First-principles data

gaseous OsCl3⁻, quintet, anion of: osmium trichloride | ωB97X-D3(BJ) | ω_harm (mode 1 of 6, numbered by increasing wavenumber) 30 cm⁻¹ | ω_harm (mode 2 of 6, numbered by increasing wavenumber) 33 cm⁻¹ | ω_harm (mode 3 of 6, numbered by increasing wavenumber) 86 cm⁻¹ | ω_harm (mode 4 of 6, numbered by increasing wavenumber) 302 cm⁻¹ | ω_harm (mode 5 of 6, numbered by increasing wavenumber) 303 cm⁻¹ | ω_harm (mode 6 of 6, numbered by increasing wavenumber) 316 cm⁻¹
bixbyite In2O3 (Ia-3), interstitial Ag | r²SCAN | dNN(Ag–O) at q = +3 2.21 Å | dNN(Ag–O) at q = +2 2.23 Å | dNN(Ag–O) at q = +1 2.37 Å
1L α-In2Se3, relaxed from an initially polar configuration at a biaxial strain of -4%, lower cations in fourfold and upper cations in sixfold coordination | r²SCAN+rVV10 (remark: not checked against measurements; another form is lower than the polar one) | d_min(In–Se) for In with CN = 4 2.50 Å | longest In–Se bond length (4-fold coordinated In) 2.60 Å | d_min(In–Se) for In with CN = 6 2.63 Å | longest In–Se bond length (6-fold coordinated In) 2.83 Å
gaseous NiF3, name: nickel trifluoride | PBE0-D3(BJ)//ωB97X-D3(BJ) (remark: not checked against measurements) | vertical EA 4.17 eV | electron affinity E(optimized neutral) − E(optimized anion) 4.57 eV | vertical electron detachment energy of the anion 5.09 eV
free-standing (001) slab of tetragonal (P42/nmc) ZrO2 with 6 cation layers, indexing cell: 3.6 × 3.6 × 5.2 Å, in-plane lattice: relaxed, reference area: as cut, surfaces: bare | one-shot HSE06 on r²SCAN+rVV10 orbitals and geometries (remark: not checked against measurements) | energy of the uncleaved crystal above the bulk monoclinic phase (space group P21/c) 96.6 meV per cation
SiO2/Si(001) stack, O atom (bonded to 2 Si at 1.62 to 1.63 Å with an angle of 128°; 2.9 Å from the defect's centre; 2.1 Å into the amorphous SiO2 from the interface) at an O dangling bond (backed by one Si) with F in place of the O (charge 0; 3.9 Å into the amorphous SiO2 from the interface) in a stack | r²SCAN ΔSCF on HSE06 geometries (remark: atoms' shifts narrowly missed their lab check; one small model of the interface) | O 1s chemical shift from the average binding energy in the bulk-like region of the amorphous SiO2 in the absence of the defect -0.55 eV
ferroelectric o-phase (Pca21) Hf0.5Zr0.5O2 (001) layer between two grounded Mo (110) contacts, 8 cation planes thick, ordered alloy, bcc Mo strained to fit the film, abrupt single-domain model, polarization counted from cubic fluorite, with Y in place of all the outermost cations and 1/2 O removed for each outermost cation at its top interface, polarized away from the top interface, at the interface that the polarization points toward | r²SCAN+rVV10 (remark: not checked against measurements; the film reconstructed here) | d_int (last cation plane of the film to first plane of the electrode) 2.64 Å | rumpling of the electrode's first atomic plane 0.31 Å | areal Bader charge density of the nearer half of the electrode 0.72 e/nm² | mean Bader charge q_Bader of the film's outermost O -1.26 e | largest outward offset of the film's O from its terminal cation layer 1.08 Å
α-cristobalite SiO2(101) surface with 4.9 single silanol groups per nm², Cl atom (in Cl3GeH2HfO3; bonded to Hf; accepting an H bond from O; one of 3 alike) of the adsorbed product of the step Ge-O-H* + HfCl4 → Ge-O-HfCl3* + HCl (earlier: GeCl4 binds at O-H and loses Cl as HCl, then H2O replaces the grafted group's Cl with OH, releasing HCl (three times)), adsorbed at an areal density of 0.61/nm² | HSE06 ΔSCF on r²SCAN+rVV10 geometries (remark: its lab check passed, but had no case like this; the product may have lower forms) | Cl 2p3/2 core-level binding energy (CLBE, from the surface's pre-adsorption vacuum level, aligned to one measured peak) 204.57 eV
gaseous W(CO)3, name: tricarbonyltungsten | ωB97X-D3(BJ) | Hirshfeld partial charge on tungsten 0.42 e | Hirshfeld fragment charge of each CO ligand -0.14 e
Cu2O(100) with 5.6 bridging OH per nm² (a model of copper's native oxide), HfCl4 adsorbed on a full inhibitor layer of 3-hexyne (bound by hexyne + H* → C6H11*; 2.8 per nm²), less one molecule per cell,, 1.43 nm² cell | transition-state theory on r²SCAN+rVV10 (remark: not checked against measurements; with estimated vibrations) | Arrhenius activation energy of molecular desorption at 250 °C 1.44 eV | log10 of the prefactor of molecular desorption in s⁻¹ at 250 °C 17.1 | log10 of the molecular desorption rate constant in s⁻¹ at 150 °C 0.0 | log10 of the molecular desorption rate constant in s⁻¹ at 250 °C 3.3 | log10 of the molecular desorption rate constant in s⁻¹ at 350 °C 5.5
YNi2Ge2 (I4/mmm) | r²SCAN with spin–orbit coupling + Boltzmann transport (remark: the same calculation in r2SCAN missed its lab check) | phonon-limited electron mean free path at 295 K along the a axis, calculated as ρλ divided by the phonon-limited resistivity 4.23 nm | electron mean free path in the c direction at 295 K, as the ρλ product over the electron-phonon resistivity 6.18 nm | electron mean free path along [100], weighted by contribution to the current, at 295 K 5.65 nm | current-weighted electron MFP along c at 295 K 7.02 nm
BaPb (Cmcm), c < a < b setting | RPBE + Boltzmann transport with electron-phonon scattering (remark: the same calculation in r2SCAN missed its lab check on Hall coefficients for a constant mean free path; so anisotropic that a polycrystal's value can lie far from the mean) | initial slope dρ_H/dB of the ordinary Hall resistivity for B ∥ a at 295 K (negative if electron-like) -28.2 ×10⁻¹⁰ m³/C | ordinary Hall effect (OHE) coefficient in a weak b-axis magnetic field at 295 K (negative for electrons) -6.05 ×10⁻¹⁰ m³/C | ordinary Hall coefficient R0 in the low-field limit (T = 295 K, H ∥ c, negative for electrons) -29.3 ×10⁻¹⁰ m³/C | ordinary ⟨RH⟩ (295 K, B → 0, orientation average) -21.2 ×10⁻¹⁰ m³/C | Hall mobility μH limited by electron-phonon scattering (T = 295 K, from orientationally averaged quantities) 40 cm²/(V s)
NO adsorbed on Mo(111) | rev-vdW-DF2 | nearest surface Mo distance from adsorbate N 2.06 Å | nearest surface Mo distance from adsorbate O 2.00 Å | internal N-O bond length of the adsorbate 1.42 Å
gaseous SiCpF3, name: (cyclopentadienyl)trifluorosilane | ωB97X-D3(BJ) | shortest centre–ligand Si–C bond distance 1.849 Å | longest Si–C distance from the central atom to a ligand 3.524 Å | Si(center)–F(ligand) distance 1.579 Å | ∠(Cp–Si–F)_min 88 degrees | widest Cp-Si-F bond angle 122 degrees | smallest angle subtended at silicon by two bonded fluorine atoms 107 degrees
the reaction CH2NH* → CHNH* + H* on Ni(111) | harmonic transition-state theory on optB88-vdW//rev-vdW-DF2 (remark: the same calculation in rev-vdW-DF2 missed its lab check on barriers) | base-10 logarithm of the forward reaction rate constant in s⁻¹ at 200 °C 10.7 | base-10 logarithm of the forward reaction rate constant in s⁻¹ at 300 °C 11.1 | base-10 logarithm of the forward reaction rate constant in s⁻¹ at 400 °C 11.5 | log10 of the site-normalized backward rate constant in s⁻¹ at unit coverages, 300 °C 7.2 | log10 of the fraction of gas-phase collisions with the surface that lead to reaction at 300 °C 0.0
Mo3Si (Pm-3n), free-standing 0.46 nm thick (111) film, 7 atomic layers, both faces Si-terminated, 300 K, current along [1-21] | PBEsol on rescaled r²SCAN geometries (remark: not checked against measurements) | G_ball/W (ΔEF = -0.2 eV) 1.24 G₀/nm | G_ball/W (ΔEF = -0.1 eV) 1.99 G₀/nm | G_ball/W (ΔEF = +0.1 eV) 2.56 G₀/nm | G_ball/W (ΔEF = +0.2 eV) 1.76 G₀/nm
the reactant complex of the gas-phase reaction Hf(N(CH3)2)3Cp + C6H5OH → Hf(OC6H5)(N(CH3)2)3 + CpH, singlet; second reactant: a molecular model of a phenolic hydroxyl; surface modeled: an oxidised carbon mask, or a resist | PW6B95-D3(BJ)//ωB97X-D3(BJ) (remark: not checked against measurements) | 298 K enthalpy referenced to the isolated reactants -41.3 kJ/mol
SiHOCH(CH2N(CH3)2)(CH3)* + H* formation from SiH2OCH(CH2N(CH3)2)(CH3)* on (111)-oriented, Ni/Si-terminated NiSi | rev-vdW-DF2 (remark: not checked against measurements; the surface itself rearranges) | ΔrE for separately adsorbed species -0.42 eV
gas-phase insertion pathway from TiF4 + SiCl2 to Ti(SiCl2F)F3 | PBE0-D3(BJ)//ωB97X-D3(BJ) (remark: the same calculation in ωB97M-V missed its lab check on activation energies; a lower saddle may exist) | 298 K activation enthalpy for the singlet channel measured from the separated-reactant asymptote -5.1 kJ/mol
TiN (Fm-3m), [100] tensile deformation with full transverse and shear relaxation | GGA-PBEsol (remark: past the first instability in r2SCAN) | σ_true (tension, ε = 10%) 33.6 GPa | σ_true (tension, ε = 12.5%) 35.4 GPa | σ_true (tension, ε = 15%) 35.6 GPa | σ_true (tension, ε = 17.5%) 34.7 GPa
a-InGaZnO4 (low density, 5.53 g/cc), O atom (bonded to 2 Ga and 1 Zn; 2.76 Å from the defect) at interstitial H (charge -1; as a hydroxyl; nearest metals Ga at 2.3 Å, Ga at 2.4 Å, Ga at 3.0 Å, Ga at 3.0 Å and Ga at 3.1 Å) | HSE06 on r²SCAN geometries (remark: such values missed their lab check; a learned potential made the glass; metals trap two of the electrons, and in HSE06 such forms are almost never as stable as charge +1; includes a lasting rearrangement of the glass) | ¹⁷O NMR quadrupolar coupling parameter C_Q 5.64 MHz
amorphous In-Ga-Zn oxide (In:Ga:Zn = 2:1:2), Zn atom (bonded to 4 O; 3.74 Å from the defect) at interstitial H (charge -1; as a hydroxyl; nearest metals Ga at 2.5 Å, Ga at 2.6 Å, Zn at 2.7 Å, Zn at 2.7 Å and Zn at 3.0 Å) | r²SCAN (remark: not checked against measurements; a learned potential made the glass; it may ionize in a larger cell; metals trap two of the electrons, and in HSE06 such forms are almost never as stable as charge +1; includes a lasting rearrangement of the glass; without the cell's charged background, about 0.2 eV higher per unit of positive charge; with the core hole its sign may differ) | initial-state Zn 1s core-level binding energy shift relative to the Zn average in the defect-free film 0.04 eV | defect-induced initial-state shift in the Zn 1s binding energy of the same atom -0.43 eV
amorphous phase of In-Ga-Zn-O with 3:1:2 cation stoichiometry, O atom (neighbours Ga at 1.89 Å (which has 4 O), Zn at 1.95 Å (4 O), Ga at 1.95 Å (5 O); 2.87 Å from the defect) at an O vacancy (charge +2; the missing O was bonded to 1 In, 1 Ga and 2 Zn; nearest metals Zn at 2.6 Å, Zn at 2.9 Å, Ga at 3.1 Å, In at 3.1 Å and In at 3.4 Å) | LAK ΔSCF on r²SCAN geometries (remark: not checked against measurements; a learned potential made the glass; includes a lasting rearrangement of the glass; without the cell's charged background, about 0.2 eV higher per unit of positive charge) | ΔBE(O 1s) relative to the O mean in the defect-free film 0.08 eV
gaseous (hexafluoroacetylacetonato)(vinyltrimethylsilane)copper (Cu(hfac)(vtms)), Si atom (bonded to 4 C), isolated molecule | r²SCAN ΔSCF on r²SCAN+rVV10 geometries (remark: its lab check passed, but lacked some of these elements) | Si 2p3/2 core ionization energy (vacuum-level reference, calibrated using one measured peak) 105.97 eV | shift in Si 2p3/2 core ionisation energy relative to silicon attached to 4 H in SiH4 gas -1.13 eV | initial-state component of the Si 2p3/2 binding energy shift with respect to Si coordinated by 4 H atoms in gaseous SiH4 -0.29 eV | Si 2p3/2 BE shift due to final-state effects, referenced to Si with 4 bonded H neighbors in SiH4 vapor -0.84 eV
CH2NH* dissociation to CH2N* + H* at the (10-11) surface of ruthenium | rev-vdW-DF2 | length of the breaking N-H bond in the transition state 1.49 Å | transition-state imaginary-mode wavenumber with immobile slab atoms, sign dropped 1161 cm⁻¹ | net charge on the adsorbate at the saddle point (Bader partitioning) -0.64 e | change in forward activation energy on including zero-point energy -0.19 eV
an O vacancy with added H near the interface of amorphous HfO2 on amorphous In3GaZn2O8, 0.5 Å into the amorphous In3GaZn2O8 from interface 2 | HISS (remark: one site in one model; the glass itself may hold the carrier; the passivant doesn't stay bonded at the defect; includes a wider rearrangement of the stack; the same calculation in HSE06 missed its lab check) | +3/+1 trap level above the valence band edge of amorphous In3GaZn2O8 3.15 eV
amorphous In-Zn mixed oxide with a molar In-to-Zn ratio of 2:1, In atom (bonded to 4 O at 2.06 to 2.16 Å), melt-quench model no. 1, without defects | r²SCAN with semicore states (remark: such values missed their lab check, which had only other elements; a learned potential made the glass) | C_Q (e²qQ/h) of ¹¹⁵In -372 MHz
gaseous RuOCl, name: chlorooxoruthenium | B2GP-PLYP-D3(BJ)//ωB97X-D3(BJ) (remark: not checked against measurements; a ground state's spin is unsure; spin-contaminated; an electronic state is unsure) | vertical EA 1.87 eV
monoclinic HfO2 (P21/c), In on Hf's site next to a vacancy of O, charge -1, on the O site with 3 Hf at 2.04 to 2.14 Å, atom: O with 2 Hf at 2.01 to 2.09 Å and 1 In at 2.18 Å, 2.2 Å from the defect | r²SCAN | ground-state Bader charge of O -1.28 e | Bader charge difference Δq of O (defective minus pristine crystal) 0.01 e
the gas-phase reaction BCl2(StBu) → BCl2(SH) + Me2C=CH2 | transition-state theory on ωB97M(2)//PBE0-D3(BJ) (remark: not checked against measurements) | common logarithm of the unimolecular rate coefficient in the high-pressure limit (s⁻¹), 200 °C -10.5 | common logarithm of the unimolecular rate coefficient in the high-pressure limit (s⁻¹), 300 °C -6.1 | common logarithm of the unimolecular rate coefficient in the high-pressure limit (s⁻¹), 400 °C -3.1
Si, interstitial Ru (Ru_i), lowest-energy configuration for each charge state | r²SCAN (remark: the spin is unsure; one charge would lose its carrier to a band) | transition level ε(+1/0) measured from the VBM -0.05 eV | shift per unit pressure of the (+1/0) defect level measured from the valence band edge, ET − EV 0 meV/GPa | pressure coefficient of the energy separation from the (+1/0) level up to the CBM -17 meV/GPa [experiment: Si (Fd-3m): defect level above the valence band = 0.26 eV (for Ru, donor, probably interstitial, activation energy)]
Hf5Rh2In4 (Pbam), r2SCAN-relaxed structure, c < a < b | HSE06 | ballistic conductance per unit area across the (111) plane 0.327 ×10¹⁵ S/m²